DFT results

cubic zinc sulfide, Ta substitutional on Zn by r2SCAN (remark: the spin is unsure) -> m_loc(Ta), q = 0, PAW-sphere projection 1.65 Bohr magnetons